Hf4CuSi4(1 1 2) surface (C2/m) by r2SCAN -> surface energy σ 1.87 J/m^2
Ra3SrN2F2 (Cm) by r2SCAN -> ρ 7.32 g cm⁻³, formation energy with respect to competing phases 28 meV per atom, atomisation energy per atom 4.02 eV/atom
Ba3Hf2O7 (I4/mmm) by r2SCAN -> ρ 7.70 g cm⁻³, formation energy with respect to competing phases -1 meV per atom, atomisation energy per atom 6.75 eV/atom
Ti3NbAl2 (P-3m1), (10-12) surface by r2SCAN -> work function 4.33 eV
CrReOF5·4H2O(0 0 1) surface (P2_1) by r2SCAN+U+rVV10 -> surface energy σ 0.65 J/m^2
Li2VF5 (C2/c) by HSE06 -> magnetic moment per atom 0.00 μB per atom
PbUO2(SeO3)2 (Pmc2_1) by r2SCANh -> computed minimum direct band gap 3.14 eV, ρ 5.97 g cm⁻³, formation energy with respect to competing phases -14 meV per atom
Li2SnSiS4(1 1 0) surface (I-42m) by r2SCAN+rVV10 -> surface energy σ 0.48 J/m^2
Ca3FeRhO6 (R-3c) by HSE06 -> computed minimum direct band gap 2.87 eV, ρ 4.79 g cm⁻³, formation energy with respect to competing phases 17 meV per atom
Cu2SnSeS2(1 0 0) surface (Cmc2_1) by r2SCAN+rVV10 -> surface energy σ 0.46 J/m^2
GeI2Br2(2 1 0) surface (C2/c) by r2SCAN+rVV10 -> surface energy σ 0.12 J/m^2
YAsTe (Pnma) by a photovoltaic cell's simulation (drift-diffusion, with HSE06's gap and AMSET on r2SCAN's bands) -> solar-to-electric conversion efficiency 0.25 %, fill factor under solar illumination 27 %, Isc per watt of incident sunlight 496 mA/W, PV cell open circuit voltage under solar irradiation 0.02 V